First-principles data

When a Ga atom (bonded to 4 O; 2.25 Å from the defect) at interstitial H (charge -1; as a hydroxyl; nearest metals Ga at 2.2 Å, Ga at 2.5 Å, Ga at 2.7 Å, Zn at 2.8 Å and In at 3.0 Å) in InGaZnO4 with an amorphous structure is calculated with HSE06 on r²SCAN geometries (remark: such values missed their lab check; a learned potential made the glass; metals trap two of the electrons, and in HSE06 such forms are almost never as stable as charge +1; includes a lasting rearrangement of the glass), the ⁷¹Ga quadrupole coupling C_Q (eQV_zz/h) is 14.2 MHz.